Sn3GeN2 in P63/mmc, No. 194 was studied in SOGGA11, where its enthalpy of formation equals 0.4 eV/atom.
Within SevenNet-0 (machine-learned potential), AuIn5S4Se4 in P-42m, No. 111 is found to have an enthalpy of formation of -0.5 eV/atom.
Within BEEF-vdW, AgCuSe6 in C2/m (remark: doubtful: it includes the strain energy of another functional's geometry) is found to have an enthalpy of formation of 0.0 eV/atom.
In3Al3As4Bi2 in Cm was studied in GGA-PBEsol, where its enthalpy of formation equals -0.1 eV/atom.
Within r2SCAN meta-GGA, CaPt2AlGa in P4/nmm, No. 129 is found to have an enthalpy of formation of -1.1 eV/atom.
Within TPSS, Y2ScAlN4 in I-4m2, No. 119 (remark: doubtful: it includes the strain energy of another functional's geometry) is found to have an enthalpy of formation of -1.5 eV/atom.
Within optB88-vdW, NbO2 in P63/mmc, No. 194 (remark: doubtful: it includes the strain energy of another functional's geometry) is found to have an enthalpy of formation of -2.5 eV/atom. In the lab, NbO2 (I41/a) shows a formation enthalpy of -189.7 kcal/mol (298 K).
Within HSE06 hybrid DFT, anti-ThCr2Si2-type La2BiO2 (remark: doubtful: it includes the strain energy of another functional's geometry) is found to have an enthalpy of formation of -2.9 eV/atom.
Hf6CO2 in P-31m, No. 162 was studied in GGA-PBEsol, where its enthalpy of formation equals -1.4 eV/atom.
V2Ir in I4/mmm was studied in HSE06 hybrid DFT, where its enthalpy of formation equals -0.5 eV/atom.
Within r2SCAN+rVV10, Fe2As2TeSe in P-1, No. 2 (remark: doubtful: it includes the strain energy of another functional's geometry) is found to have an enthalpy of formation of -0.2 eV/atom.
Within GGA-PBEsol, RhCoAl2 in Fm-3m is found to have an enthalpy of formation of -0.8 eV/atom.
OsP in Pnma, No. 62 was studied in r2SCAN meta-GGA, where its enthalpy of formation equals -0.2 eV/atom.
TaW2Pb in Ama2, No. 40 was studied in vdW-DF-cx (remark: doubtful: it includes the strain energy of another functional's geometry), where its enthalpy of formation equals 0.6 eV/atom.
CoPdAuAgSn4 in Cm, No. 8 was studied in HSE06 hybrid DFT (remark: doubtful: it includes the strain energy of another functional's geometry), where its enthalpy of formation equals -0.1 eV/atom.
BeZnSi2P4 in Ama2, No. 40 was studied in PET-MAD-S 1.6 (machine-learned potential), where its enthalpy of formation equals -0.4 eV/atom.
Within SevenNet-l3i5 (machine-learned potential), Sn4Cd2S3Te3 in P2/m, No. 10 is found to have an enthalpy of formation of -0.3 eV/atom.
Within RPA@r2SCAN, TaRu2Al5 in I4/mmm, No. 139 is found to have an enthalpy of formation of -0.4 eV/atom.
Ga4SnSb2Te in Fmm2 was studied in MACE-MPA-0 (machine-learned potential), where its enthalpy of formation equals -0.1 eV/atom.
Sb4N6O in Pnnm, No. 58 was studied in MACE-MPA-0 (machine-learned potential), where its enthalpy of formation equals 0.6 eV/atom.
Within GGA-PBEsol, Nb2Co3NiSi4 in P-4m2, No. 115 is found to have an enthalpy of formation of -0.6 eV/atom.
Within r2SCAN+D3(BJ), CdHg2Zn2Se5 in R3m, No. 160 is found to have an enthalpy of formation of -0.5 eV/atom.
Nb2WReS8 in Pmm2 was studied in GGA-PBEsol (remark: doubtful: it includes the strain energy of another functional's geometry), where its enthalpy of formation equals -1.0 eV/atom.
Within AM05, Hf4MgN2S in P-6m2 (remark: doubtful: it includes the strain energy of another functional's geometry) is found to have an enthalpy of formation of -1.4 eV/atom.
Pt4In3Tl in Fmmm, No. 69 was studied in optPBE-vdW, where its enthalpy of formation equals -0.2 eV/atom.
Within TM, BaPt3B in P4mm is found to have an enthalpy of formation of -0.4 eV/atom.
Within r2SCAN meta-GGA, MoCu in Pmma, No. 51 is found to have an enthalpy of formation of 0.3 eV/atom.
Within GGA-PBEsol, Mo3Ga2 in P4/mbm is found to have an enthalpy of formation of 0.0 eV/atom.
Within DFT-LDA, CaGeS2O8 in R-3m is found to have an enthalpy of formation of -2.0 eV/atom.
Nb8Ni3Pt in C2/m, No. 12 was studied in HSE06 hybrid DFT, where its enthalpy of formation equals -0.2 eV/atom.
Within RPA@PBEsol, Fe5Ge2 in C2/m, No. 12 (ferromagnetic) (remark: doubtful: it includes the strain energy of another functional's geometry) is found to have an enthalpy of formation of -0.1 eV/atom.
Hg4SrAs2 in R-3m, No. 166 was studied in PET-MAD-S 1.6 (machine-learned potential), where its enthalpy of formation equals -0.2 eV/atom.